Relaxed structures from a DFT study of Ce on Hf's site in HfZrO4 (P-1)

They can include metastable forms and reference structures, such as a clean host or a free molecule. Learned potentials proposed many of the starting structures, and made any amorphous part.

A periodic cell (CeHf11O48Zr12), relaxed in r2SCAN with forces of up to 0.12 eV/Å left:
72
Lattice="-6.0065 5.1987 -5.2178 -6.0416 -5.2094 -5.2139 -3.3502 0.0228 10.493" pbc="T T T"
O -8.52 -0.895 -6.985
Zr -10.263 0.19 -6.697
Hf -7.375 -2.4 -6.3
Hf -7.342 2.812 -6.301
O -9.076 1.744 -6.026
O -10.921 -1.29 -5.299
O -6.331 -3.985 -5.162
O -11.385 1.276 -5.064
O -6.26 1.3 -5.095
O -8.103 -1.763 -4.376
O -8.094 3.459 -4.411
Hf -9.833 -2.819 -4.1
Hf -9.824 2.395 -4.123
Zr -12.05 -0.227 -3.669
Zr -6.955 -0.191 -3.68
O -8.66 0.884 -3.41
O -10.465 -1.358 -2.69
O -5.306 3.84 -2.709
O -5.408 -1.274 -2.619
O -10.947 1.36 -2.476
O -5.824 1.371 -2.48
O -5.887 -3.894 -2.405
O -12.771 -0.884 -1.753
O -7.687 -0.882 -1.758
O -2.516 -0.885 -1.804
O -7.623 4.315 -1.778
Zr -14.501 0.217 -1.48
Zr -9.382 0.223 -1.479
Zr -4.239 0.23 -1.494
Hf -6.455 2.814 -1.063
Hf -6.485 -2.376 -1.042
O -8.199 -3.45 -0.771
O -8.176 1.743 -0.779
O -3.058 1.758 -0.798
O -10.027 -1.277 -0.072
O -4.894 -1.272 -0.074
O -5.367 1.281 0.14
O -10.493 1.285 0.153
O -7.216 -1.737 0.849
O -7.194 3.458 0.837
O -12.333 -1.755 0.865
Hf -8.936 -2.806 1.127
Hf -8.924 2.403 1.115
Zr -0.891 -0.233 1.526
Zr -11.131 -0.237 1.576
Zr -6.023 -0.208 1.553
O -7.789 -4.346 1.805
O -7.757 0.887 1.822
O -2.622 0.871 1.801
O -12.869 0.783 1.883
O -9.559 -1.351 2.542
O -4.432 -1.347 2.52
O -9.55 3.863 2.544
O -10.077 -3.823 2.759
O -10.062 1.376 2.772
O -4.928 1.363 2.755
O -6.745 -0.865 3.471
Zr -3.327 0.238 3.727
Zr -8.476 0.259 3.742
Hf -5.522 -2.365 4.13
Hf -5.558 2.825 4.171
O -7.241 -3.481 4.373
O -7.28 1.756 4.461
O -3.937 -1.256 5.123
O -9.214 -1.188 5.135
O -9.106 3.93 5.163
O -4.469 1.299 5.365
O -6.186 -1.701 6.02
Ce -8.013 -2.749 6.377
Hf -8.03 2.408 6.366
Zr -5.092 -0.164 6.787
O -6.871 0.874 7.06

A periodic cell (CeHf11O48Zr12, charge +2), relaxed in r2SCAN with forces of up to 0.36 eV/Å left:
72
Lattice="-6.0065 5.1987 -5.2178 -6.0416 -5.2094 -5.2139 -3.3502 0.0228 10.493" pbc="T T T"
O -8.595 -0.759 -7.138
Zr -10.349 0.12 -6.549
Hf -7.436 -2.352 -6.338
Hf -7.391 2.791 -6.296
O -9.144 1.751 -6.1
O -6.334 -3.918 -5.165
O -10.955 -1.292 -5.234
O -6.281 1.298 -5.105
O -11.416 1.274 -5.012
O -8.161 -1.675 -4.454
O -8.122 3.467 -4.409
Hf -9.837 -2.807 -4.075
Hf -9.844 2.42 -4.116
Zr -6.996 -0.148 -3.686
Zr -12.083 -0.218 -3.592
O -8.683 0.905 -3.412
O -10.485 -1.349 -2.661
O -5.258 3.885 -2.7
O -5.443 -1.237 -2.594
O -5.835 1.398 -2.474
O -5.715 -3.899 -2.421
O -10.936 1.393 -2.438
O -7.713 -0.916 -1.785
O -2.519 -0.848 -1.766
O -7.594 4.327 -1.796
O -12.813 -0.946 -1.735
Zr -9.37 0.222 -1.48
Zr -4.245 0.251 -1.466
Zr -14.551 0.128 -1.407
Hf -6.485 -2.359 -0.999
Hf -6.479 2.807 -1.04
O -8.161 1.737 -0.756
O -3.103 1.825 -0.825
O -8.138 -3.495 -0.702
O -10.016 -1.278 -0.064
O -4.909 -1.262 -0.056
O -10.439 1.289 0.156
O -5.368 1.289 0.177
O -13.034 0.604 0.491
O -7.231 -1.696 0.849
O -7.224 3.505 0.845
O -12.295 -1.818 0.918
Hf -8.903 2.41 1.149
Hf -8.919 -2.824 1.165
Zr -11.065 -0.259 1.477
Zr -0.889 -0.234 1.52
Zr -6.022 -0.205 1.584
O -2.565 0.941 1.833
O -7.74 0.901 1.876
O -7.75 -4.257 1.982
O -9.588 -1.346 2.534
O -4.405 -1.317 2.54
O -9.551 3.868 2.588
O -10.101 -3.833 2.791
O -4.909 1.349 2.785
O -10.101 1.36 2.751
O -6.781 -0.976 3.522
Zr -3.29 0.261 3.743
Zr -8.486 0.269 3.754
Hf -5.386 -2.311 4.166
Hf -5.563 2.792 4.195
O -7.278 1.722 4.49
O -7.063 -3.652 4.554
O -9.235 -1.186 5.13
O -3.914 -1.235 5.151
O -9.155 3.894 5.199
O -4.438 1.298 5.388
O -6.122 -1.814 6.123
Ce -8.069 -2.61 6.414
Hf -8.031 2.401 6.384
Zr -5.106 -0.142 6.824
O -6.914 0.813 7.051

A periodic cell (CeHf11O48Zr12, charge -2, atomic moments summing to 1.7 μB), relaxed in r2SCAN with forces of up to 0.14 eV/Å left:
72
Lattice="-6.0065 5.1987 -5.2178 -6.0416 -5.2094 -5.2139 -3.3502 0.0228 10.493" pbc="T T T"
O -8.496 -0.886 -6.951
Zr -10.268 0.191 -6.704
Hf -7.365 -2.41 -6.293
Hf -7.344 2.828 -6.289
O -9.074 1.763 -6.032
O -10.913 -1.289 -5.287
O -6.404 -4.011 -5.221
O -11.382 1.286 -5.053
O -6.263 1.316 -5.093
O -8.077 3.446 -4.396
O -8.094 -1.789 -4.347
Hf -9.835 -2.826 -4.101
Hf -9.814 2.396 -4.122
Zr -12.037 -0.224 -3.674
Zr -6.953 -0.191 -3.674
O -8.676 0.859 -3.421
O -10.455 -1.363 -2.682
O -5.283 3.821 -2.698
O -5.438 -1.227 -2.564
O -10.94 1.358 -2.474
O -5.837 1.383 -2.484
O -5.935 -3.905 -2.369
O -2.51 -0.867 -1.798
O -7.603 4.335 -1.757
O -12.759 -0.874 -1.748
O -7.696 -0.865 -1.731
Zr -14.496 0.236 -1.483
Zr -9.389 0.22 -1.475
Zr -4.256 0.231 -1.486
Hf -6.453 2.824 -1.064
Hf -6.482 -2.372 -1.034
O -8.214 -3.426 -0.784
O -8.185 1.758 -0.798
O -3.083 1.789 -0.818
O -10.031 -1.283 -0.067
O -4.883 -1.273 -0.056
O -5.385 1.283 0.132
O -10.491 1.275 0.156
O -12.316 -1.793 0.881
O -7.204 -1.762 0.873
O -7.176 3.429 0.856
Hf -8.936 -2.812 1.117
Hf -8.922 2.405 1.106
Zr -0.864 -0.207 1.535
Zr -11.142 -0.239 1.595
Zr -6.01 -0.207 1.557
O -7.811 -4.384 1.764
O -2.652 0.847 1.784
O -7.775 0.865 1.8
O -12.86 0.705 1.896
O -9.545 -1.354 2.538
O -4.419 -1.357 2.532
O -9.543 3.866 2.547
O -10.076 -3.812 2.732
O -10.064 1.384 2.777
O -4.951 1.375 2.751
O -6.731 -0.833 3.485
Zr -3.327 0.236 3.715
Zr -8.486 0.262 3.738
Hf -5.528 -2.362 4.133
Hf -5.556 2.825 4.17
O -7.24 -3.469 4.284
O -7.29 1.769 4.444
O -3.883 -1.255 5.119
O -9.253 -1.139 5.11
O -9.079 3.928 5.158
O -4.48 1.29 5.352
O -6.101 -1.706 6.008
Ce -8.031 -2.734 6.397
Hf -8.035 2.406 6.368
Zr -5.088 -0.175 6.774
O -6.893 0.846 7.043

A periodic cell (CeHf11O48Zr12, charge -1, atomic moments summing to 0.9 μB), relaxed in r2SCAN with forces of up to 0.31 eV/Å left:
72
Lattice="-6.0065 5.1987 -5.2178 -6.0416 -5.2094 -5.2139 -3.3502 0.0228 10.493" pbc="T T T"
O -8.51 -0.907 -6.968
Zr -10.249 0.189 -6.703
Hf -7.364 -2.407 -6.293
Hf -7.337 2.823 -6.295
O -9.067 1.745 -6.02
O -10.924 -1.287 -5.295
O -6.396 -4.019 -5.202
O -11.376 1.281 -5.051
O -6.263 1.32 -5.087
O -8.108 -1.768 -4.361
O -8.086 3.465 -4.404
Hf -9.829 -2.821 -4.107
Hf -9.816 2.399 -4.12
Zr -12.052 -0.224 -3.67
Zr -6.953 -0.192 -3.677
O -8.659 0.884 -3.405
O -10.466 -1.36 -2.694
O -5.304 3.834 -2.704
O -5.448 -1.218 -2.555
O -10.937 1.356 -2.481
O -5.831 1.384 -2.477
O -5.914 -3.92 -2.356
O -12.765 -0.882 -1.754
O -2.516 -0.882 -1.802
O -7.622 4.314 -1.78
O -7.714 -0.888 -1.75
Zr -14.497 0.236 -1.473
Zr -9.386 0.222 -1.473
Zr -4.244 0.229 -1.492
Hf -6.456 2.82 -1.062
Hf -6.484 -2.376 -1.039
O -8.21 -3.44 -0.78
O -8.172 1.741 -0.783
O -3.073 1.771 -0.807
O -10.032 -1.284 -0.077
O -4.886 -1.271 -0.053
O -5.374 1.278 0.14
O -10.485 1.279 0.152
O -7.182 3.444 0.847
O -12.319 -1.784 0.871
O -7.212 -1.745 0.86
Hf -8.941 -2.809 1.121
Hf -8.928 2.407 1.111
Zr -0.871 -0.217 1.52
Zr -11.14 -0.242 1.583
Zr -6.029 -0.206 1.556
O -7.804 -4.369 1.774
O -7.765 0.881 1.814
O -2.632 0.862 1.795
O -12.854 0.705 1.904
O -9.549 -1.35 2.534
O -4.435 -1.346 2.523
O -9.544 3.864 2.547
O -10.074 -3.812 2.742
O -10.062 1.38 2.777
O -4.932 1.363 2.751
O -6.741 -0.842 3.47
Zr -3.319 0.237 3.724
Zr -8.487 0.261 3.746
Hf -5.534 -2.364 4.135
Hf -5.563 2.823 4.171
O -7.231 -3.474 4.29
O -7.287 1.759 4.453
O -3.88 -1.252 5.111
O -9.262 -1.138 5.112
O -9.091 3.926 5.167
O -4.473 1.292 5.351
O -6.098 -1.687 5.999
Ce -8.019 -2.734 6.393
Hf -8.029 2.408 6.368
Zr -5.087 -0.171 6.779
O -6.882 0.861 7.057

A periodic cell (CeHf11O48Zr12, charge +2), relaxed in r2SCAN with forces of up to 0.31 eV/Å left:
72
Lattice="-6.0065 5.1987 -5.2178 -6.0416 -5.2094 -5.2139 -3.3502 0.0228 10.493" pbc="T T T"
O -8.551 -0.926 -7.053
Zr -10.288 0.142 -6.738
Hf -7.372 -2.414 -6.357
Hf -7.405 2.743 -6.35
O -9.106 1.694 -6.079
O -10.921 -1.32 -5.332
O -6.246 -4.024 -5.223
O -11.385 1.239 -5.074
O -6.287 1.262 -5.144
O -8.105 -1.763 -4.472
O -8.146 3.488 -4.502
Hf -9.822 2.376 -4.172
Hf -9.813 -2.841 -4.147
Ce -4.715 -2.753 -4.065
Zr -11.969 -0.265 -3.681
Zr -6.971 -0.214 -3.728
O -8.633 0.891 -3.427
O -10.485 -1.358 -2.733
O -5.332 3.825 -2.747
O -5.442 -1.289 -2.635
O -5.829 1.349 -2.501
O -10.89 1.35 -2.514
O -5.9 -3.904 -2.42
O -2.565 -0.972 -1.935
O -7.666 4.247 -1.861
O -7.756 -1.003 -1.841
O -12.81 -0.869 -1.779
Zr -14.645 0.033 -1.491
Zr -9.356 0.21 -1.507
Zr -4.252 0.205 -1.525
Hf -6.462 2.806 -1.095
Hf -6.511 -2.398 -1.023
O -8.151 1.699 -0.775
O -3.011 1.676 -0.823
O -8.1 -3.647 -0.553
O -10.045 -1.299 -0.1
O -4.93 -1.3 -0.11
O -10.527 1.281 0.083
O -5.354 1.286 0.108
O -12.354 -1.784 0.834
O -7.296 -1.647 0.785
O -7.263 3.587 0.791
Hf -9.022 -2.732 1.089
Hf -8.937 2.382 1.062
Zr -0.918 -0.266 1.502
Zr -11.169 -0.236 1.524
Zr -6.042 -0.183 1.505
O -12.93 0.752 1.764
O -7.748 0.937 1.812
O -2.56 0.936 1.843
O -7.505 -3.938 2.187
O -9.594 -1.339 2.516
O -4.417 -1.338 2.46
O -9.569 3.864 2.478
O -10.061 -3.891 2.664
O -10.088 1.362 2.709
O -4.903 1.366 2.72
O -6.711 -0.821 3.424
O -7.389 -3.42 3.593
Zr -8.483 0.248 3.704
Zr -3.316 0.247 3.706
Hf -5.448 -2.322 3.999
Hf -5.603 2.799 4.139
O -7.314 1.755 4.427
O -3.966 -1.259 5.066
O -9.191 -1.228 5.091
O -9.159 3.858 5.136
O -4.498 1.301 5.315
O -6.25 -1.793 5.853
Hf -8.052 2.373 6.336
Zr -5.168 -0.202 6.689
O -6.91 0.817 6.999

A periodic cell (CeHf23O96Zr24), relaxed in r2SCAN:
144
Lattice="4.2063 -10.4216 -5.2528 -4.2767 -10.3946 5.2606 -6.9153 -0.0147 -10.4522" pbc="T T T"
Zr -3.611 -10.665 -14.175
O -2.551 -9.124 -12.891
O -4.343 -11.321 -12.257
O -4.37 -6.108 -12.249
Zr -0.914 -10.238 -11.965
Hf -3.161 -12.821 -11.551
Hf -3.162 -7.605 -11.527
O -4.88 -13.889 -11.261
O -4.877 -8.686 -11.257
O -6.822 -16.83 -10.597
O -6.722 -11.696 -10.558
O -1.584 -11.713 -10.573
O -6.714 -6.498 -10.555
O -6.673 -1.307 -10.562
O -2.041 -9.148 -10.328
O -3.904 -12.165 -9.647
O -3.894 -6.961 -9.642
Hf -5.628 -13.232 -9.356
Hf -5.614 -8.041 -9.367
Hf -0.481 -8.033 -9.381
Hf -5.589 -2.829 -9.364
Ce -5.613 -18.397 -9.349
Zr -7.913 -15.808 -8.911
Zr -2.682 -15.808 -8.936
Zr -7.85 -10.644 -8.926
Zr -2.709 -10.645 -8.936
Zr -7.833 -5.437 -8.919
Zr -2.686 -5.441 -8.939
O -4.465 -14.765 -8.664
O 0.686 -9.551 -8.685
O -4.434 -9.549 -8.66
O -4.419 -4.345 -8.663
O -1.121 -11.776 -7.962
O -6.237 -6.571 -7.952
O -1.103 -6.577 -7.962
O -6.366 -16.891 -7.852
O -6.257 -11.766 -7.946
O -6.228 -1.377 -7.939
O -1.624 -14.261 -7.725
O -6.771 -14.244 -7.71
O -6.729 -9.065 -7.732
O -1.612 -9.064 -7.724
O -6.729 -3.863 -7.711
O -3.468 -16.513 -7.043
O -8.575 -11.304 -7.013
O -3.424 -11.291 -7.015
O 1.703 -11.285 -7.039
O -8.554 -6.089 -7.003
O -3.398 -6.083 -7.022
Zr -0.034 -10.196 -6.756
Zr -5.184 -15.386 -6.727
Zr -5.156 -10.199 -6.738
Zr -5.126 -4.979 -6.74
Hf -2.287 -18.01 -6.322
Hf -7.404 -12.8 -6.293
Hf -2.258 -12.801 -6.31
Hf -7.324 -7.588 -6.343
Hf -2.242 -7.603 -6.313
O -9.045 -8.705 -6.105
O 1.139 -8.66 -6.06
O -4.015 -19.078 -6.038
O -9.125 -13.878 -6.005
O -3.974 -13.877 -6.029
O -3.962 -8.676 -6.033
O -3.938 -3.47 -6.021
O -0.718 -16.898 -5.353
O -5.739 -6.474 -5.35
O -5.843 -16.894 -5.305
O -5.817 -11.7 -5.328
O -0.692 -11.693 -5.343
O -0.674 -6.488 -5.344
O -6.301 -14.34 -5.095
O -1.172 -14.34 -5.114
O -6.28 -9.138 -5.108
O -1.159 -9.139 -5.111
O -6.262 -3.917 -5.097
O -1.137 -3.934 -5.115
O -7.986 -6.921 -4.45
O -3.036 -17.358 -4.423
O -8.132 -12.17 -4.387
O -3.009 -12.155 -4.41
O 2.113 -12.16 -4.433
O -2.988 -6.957 -4.408
O 2.132 -6.963 -4.429
O -2.97 -1.752 -4.406
Hf -4.728 -13.232 -4.13
Hf 0.39 -13.225 -4.147
Hf -4.716 -8.02 -4.135
Hf 0.41 -8.024 -4.141
Hf -4.688 -2.812 -4.123
Zr -1.841 -15.839 -3.713
Zr -6.92 -10.659 -3.679
Zr -1.822 -10.631 -3.703
Zr -1.803 -5.432 -3.706
O -3.571 -14.744 -3.425
O 1.559 -14.74 -3.448
O -8.658 -9.646 -3.365
O -3.555 -9.539 -3.427
O 1.574 -9.547 -3.444
O -3.538 -4.339 -3.424
O -0.261 -16.968 -2.744
O -5.348 -11.776 -2.706
O -0.241 -11.769 -2.729
O -5.346 -6.555 -2.712
O -0.229 -6.564 -2.729
O -0.768 -19.452 -2.525
O -5.87 -14.258 -2.476
O -0.747 -14.255 -2.497
O -0.727 -9.053 -2.496
O -5.857 -9.049 -2.484
O -0.723 -3.841 -2.495
O -2.573 -16.485 -1.797
O -2.541 -11.274 -1.779
O -2.521 -6.071 -1.779
O -7.646 -11.297 -1.737
Zr -4.293 -15.389 -1.498
Zr 0.835 -15.372 -1.531
Zr -4.272 -10.178 -1.502
Zr 0.854 -10.193 -1.521
Zr -4.246 -4.978 -1.496
Zr 0.853 -4.98 -1.508
Hf -1.418 -18 -1.097
Hf -6.491 -12.802 -1.051
Hf -1.378 -12.793 -1.076
Hf -1.359 -7.594 -1.08
Hf -1.34 -2.382 -1.079
O -3.099 -13.868 -0.792
O -3.086 -8.654 -0.805
O -3.063 -3.453 -0.795
O -4.932 -11.676 -0.086
O -0.375 -19.588 0.052
O -0.291 -14.3 0.13
O -5.406 -9.121 0.126
O -0.277 -9.129 0.116
O -0.257 -3.925 0.126
O -2.13 -12.147 0.821
O -2.112 -6.941 0.822
Hf -3.857 -13.205 1.108
Hf -3.834 -8.01 1.099
Zr -6.066 -10.612 1.545
O -2.706 -14.722 1.822
O -2.68 -9.547 1.779
O -4.484 -11.749 2.526
Zr -3.394 -10.184 3.71

A periodic cell (CeHf23O96Zr24, charge +2), relaxed in r2SCAN with forces of up to 0.11 eV/Å left:
144
Lattice="4.2063 -10.4216 -5.2528 -4.2767 -10.3946 5.2606 -6.9153 -0.0147 -10.4522" pbc="T T T"
Zr -3.631 -10.691 -14.155
O -2.545 -9.113 -12.894
O -4.338 -11.332 -12.255
O -4.372 -6.115 -12.253
Zr -0.923 -10.262 -11.974
Hf -3.151 -12.833 -11.547
Hf -3.164 -7.602 -11.513
O -4.874 -13.894 -11.254
O -4.862 -8.7 -11.25
O -6.789 -16.85 -10.592
O -1.575 -11.723 -10.577
O -6.725 -6.527 -10.554
O -6.708 -11.715 -10.539
O -6.716 -1.37 -10.541
O -2.038 -9.157 -10.332
O -3.891 -12.185 -9.642
O -3.881 -6.96 -9.645
Hf -5.606 -13.259 -9.36
Hf -5.576 -8.057 -9.374
Hf -0.488 -8.035 -9.385
Hf -5.585 -2.855 -9.35
Ce -5.632 -18.362 -9.266
Zr -2.706 -15.842 -8.965
Zr -7.918 -15.801 -8.909
Zr -7.741 -10.678 -8.892
Zr -2.689 -10.66 -8.938
Zr -7.843 -5.424 -8.929
Zr -2.666 -5.443 -8.934
O -4.474 -14.808 -8.683
O -4.404 -9.563 -8.657
O 0.691 -9.545 -8.684
O -4.4 -4.35 -8.659
O -1.103 -11.801 -7.955
O -6.205 -6.564 -7.972
O -1.089 -6.583 -7.958
O -6.257 -11.774 -7.94
O -6.229 -1.38 -7.942
O -6.377 -16.894 -7.843
O -1.644 -14.3 -7.737
O -6.756 -14.247 -7.699
O -6.655 -9.069 -7.726
O -1.6 -9.079 -7.719
O -6.713 -3.863 -7.715
O -3.517 -16.578 -7.112
O -8.592 -11.293 -6.993
O -3.413 -11.319 -7.026
O 1.722 -11.3 -7.046
O -8.51 -6.06 -7.011
O -3.392 -6.1 -7.029
O -9.162 -8.65 -6.826
Zr -5.182 -15.387 -6.718
Zr -5.111 -10.211 -6.723
Zr -0.025 -10.207 -6.744
Zr -5.096 -4.966 -6.745
Hf -7.218 -7.542 -6.424
Hf -2.315 -18.034 -6.339
Hf -7.411 -12.82 -6.269
Hf -2.248 -12.818 -6.312
Hf -2.226 -7.609 -6.312
O -4.026 -19.099 -6.061
O -9.126 -13.888 -5.992
O -3.961 -13.905 -6.022
O -3.938 -8.705 -6.005
O 1.185 -8.698 -6.044
O -3.932 -3.471 -6.02
O -5.735 -6.479 -5.366
O -5.836 -16.894 -5.304
O -0.715 -16.928 -5.349
O -5.819 -11.701 -5.326
O -0.686 -11.707 -5.337
O -0.663 -6.498 -5.338
O -1.184 -14.361 -5.114
O -6.298 -14.333 -5.088
O -6.295 -9.13 -5.125
O -1.136 -9.144 -5.103
O -6.26 -3.934 -5.101
O -1.132 -3.938 -5.115
O -8.024 -6.998 -4.571
O -3.048 -17.345 -4.452
O -8.137 -12.177 -4.381
O 2.088 -12.17 -4.432
O -3.022 -12.134 -4.432
O 2.156 -6.972 -4.44
O -3 -6.945 -4.435
O -2.979 -1.757 -4.414
Hf -4.724 -13.226 -4.125
Hf 0.366 -13.236 -4.13
Hf -4.707 -8.029 -4.131
Hf 0.421 -8.031 -4.132
Hf -4.69 -2.831 -4.119
Zr -1.869 -15.83 -3.701
Zr -6.913 -10.661 -3.69
Zr -1.816 -10.639 -3.696
Zr -1.804 -5.455 -3.707
O -8.69 -9.649 -3.457
O -3.564 -14.726 -3.398
O 1.56 -14.726 -3.428
O -3.507 -9.478 -3.352
O 1.594 -9.541 -3.426
O -3.528 -4.34 -3.406
O -0.28 -16.954 -2.727
O -5.346 -11.774 -2.706
O -0.239 -11.766 -2.712
O -5.37 -6.57 -2.722
O -0.226 -6.566 -2.723
O -5.866 -14.263 -2.469
O -0.752 -14.248 -2.486
O -5.851 -9.068 -2.491
O -0.717 -9.063 -2.471
O -0.729 -3.849 -2.497
O -2.577 -16.509 -1.79
O -7.654 -11.288 -1.758
O -2.567 -11.326 -1.814
O -2.573 -6.174 -1.814
Zr -4.29 -15.392 -1.483
Zr 0.848 -15.369 -1.527
Zr -4.263 -10.195 -1.486
Zr 0.858 -10.198 -1.511
Zr -4.261 -5.006 -1.514
Zr 0.85 -4.995 -1.506
Hf -1.402 -18.006 -1.094
Hf -6.493 -12.801 -1.059
Hf -1.374 -12.785 -1.068
Hf -1.397 -2.443 -1.069
Hf -1.356 -7.612 -1.046
O -3.071 -13.881 -0.751
O -3.078 -3.501 -0.778
O -2.978 -8.843 -0.562
O -4.942 -11.679 -0.085
O -0.265 -19.619 0.043
O -0.292 -14.304 0.138
O -5.416 -9.109 0.116
O -0.259 -3.944 0.122
O -0.253 -9.154 0.152
O -2.181 -12.008 0.823
O -2.17 -6.863 0.784
Hf -3.857 -13.217 1.096
Hf -3.896 -7.927 1.093
Zr -6.101 -10.611 1.524
O -2.688 -14.693 1.839
O -2.369 -9.131 2.222
O -4.47 -11.747 2.515
O -4.915 -9.072 2.692
Zr -3.517 -10.366 3.752

A periodic cell (CeHf23O96Zr24, charge -1, atomic moments summing to 0.9 μB), relaxed in r2SCAN with forces of up to 0.12 eV/Å left:
144
Lattice="4.2063 -10.4216 -5.2528 -4.2767 -10.3946 5.2606 -6.9153 -0.0147 -10.4522" pbc="T T T"
Zr -3.589 -10.649 -14.178
O -2.582 -9.149 -12.854
O -4.352 -11.332 -12.26
O -4.403 -6.128 -12.25
Zr -0.906 -10.239 -11.972
Hf -3.16 -12.819 -11.552
Hf -3.161 -7.603 -11.527
O -4.88 -13.887 -11.259
O -4.88 -8.688 -11.251
O -6.723 -11.689 -10.559
O -1.579 -11.717 -10.572
O -6.718 -6.497 -10.553
O -6.656 -1.315 -10.56
O -2.036 -9.147 -10.318
O -3.902 -12.166 -9.647
O -3.895 -6.962 -9.641
Hf -5.63 -13.233 -9.353
Hf -5.616 -8.043 -9.365
Hf -0.477 -8.035 -9.38
Hf -5.589 -2.832 -9.365
Ce -5.612 -18.372 -9.33
Zr -7.913 -15.809 -8.906
Zr -2.68 -15.815 -8.944
Zr -7.851 -10.645 -8.926
Zr -2.704 -10.645 -8.94
Zr -7.837 -5.438 -8.919
Zr -2.681 -5.446 -8.938
O -4.469 -14.765 -8.659
O 0.688 -9.558 -8.69
O -4.425 -9.546 -8.66
O -4.417 -4.353 -8.666
O -1.116 -11.773 -7.963
O -6.242 -6.572 -7.956
O -1.095 -6.581 -7.958
O -6.247 -11.76 -7.947
O -6.226 -1.391 -7.933
O -6.403 -16.84 -7.795
O -1.613 -14.251 -7.72
O -6.774 -14.226 -7.707
O -6.719 -9.07 -7.742
O -1.606 -9.067 -7.721
O -6.73 -3.867 -7.71
O -3.469 -16.507 -7.039
O -8.573 -11.309 -7.017
O -3.419 -11.29 -7.015
O 1.709 -11.28 -7.035
O -8.557 -6.078 -7.006
O -3.386 -6.084 -7.022
Zr -0.027 -10.194 -6.754
Zr -5.193 -15.393 -6.726
Zr -5.155 -10.198 -6.739
Zr -5.122 -4.983 -6.741
Hf -2.29 -18.008 -6.33
Hf -7.405 -12.796 -6.292
Hf -2.256 -12.801 -6.308
Hf -7.334 -7.589 -6.343
Hf -2.235 -7.605 -6.311
O -9.033 -8.709 -6.173
O 1.124 -8.647 -6.067
O -4.014 -19.075 -6.04
O -9.124 -13.882 -6.006
O -3.972 -13.872 -6.03
O -3.95 -8.681 -6.034
O -3.932 -3.477 -6.018
O -0.72 -16.897 -5.357
O -5.682 -6.473 -5.364
O -5.835 -16.9 -5.287
O -5.813 -11.705 -5.332
O -0.689 -11.691 -5.343
O -0.673 -6.486 -5.341
O -6.296 -14.346 -5.097
O -1.168 -14.339 -5.111
O -6.271 -9.145 -5.114
O -1.16 -9.142 -5.108
O -6.26 -3.918 -5.098
O -1.131 -3.937 -5.112
O -7.901 -6.911 -4.475
O -3.029 -17.359 -4.426
O -8.118 -12.196 -4.378
O -3.006 -12.156 -4.408
O 2.12 -12.153 -4.436
O -2.977 -6.967 -4.402
O 2.122 -6.962 -4.424
O -2.96 -1.764 -4.392
Hf -4.728 -13.23 -4.132
Hf 0.399 -13.218 -4.148
Hf -4.719 -8.018 -4.141
Hf 0.412 -8.027 -4.14
Hf -4.686 -2.812 -4.124
Zr -1.84 -15.842 -3.712
Zr -6.928 -10.659 -3.67
Zr -1.821 -10.631 -3.702
Zr -1.803 -5.433 -3.705
O 1.557 -14.738 -3.456
O -3.569 -14.741 -3.427
O -3.555 -9.543 -3.43
O 1.572 -9.549 -3.446
O -3.539 -4.344 -3.425
O -8.647 -9.715 -3.345
O -0.262 -16.967 -2.752
O -5.338 -11.781 -2.701
O -0.241 -11.769 -2.727
O -5.34 -6.553 -2.711
O -0.235 -6.566 -2.727
O -0.771 -19.445 -2.543
O -5.869 -14.263 -2.476
O -0.749 -14.253 -2.496
O -0.73 -9.055 -2.493
O -5.853 -9.048 -2.489
O -0.727 -3.84 -2.494
O -2.575 -16.488 -1.801
O -2.538 -11.269 -1.775
O -2.517 -6.066 -1.773
O -7.628 -11.303 -1.71
Zr -4.286 -15.394 -1.499
Zr 0.831 -15.367 -1.53
Zr -4.273 -10.18 -1.504
Zr 0.859 -10.192 -1.523
Zr -4.244 -4.975 -1.494
Zr 0.85 -4.981 -1.506
Hf -1.409 -18.005 -1.092
Hf -1.376 -12.793 -1.073
Hf -1.358 -7.596 -1.078
Hf -1.334 -2.375 -1.077
Hf -6.484 -12.809 -1.047
O -3.099 -13.867 -0.793
O -3.092 -8.646 -0.815
O -3.061 -3.445 -0.798
O 0.046 -16.769 -0.167
O -4.928 -11.68 -0.083
O -0.436 -19.614 0.01
O -0.296 -14.282 0.135
O -5.411 -9.124 0.114
O -0.283 -9.127 0.117
O -0.259 -3.925 0.126
O -2.127 -12.152 0.82
O -2.116 -6.947 0.825
Hf -3.854 -13.204 1.113
Hf -3.84 -8.014 1.096
Zr -6.06 -10.613 1.546
O -2.709 -14.72 1.824
O -2.693 -9.566 1.754
O -4.483 -11.752 2.528
Zr -3.391 -10.168 3.712
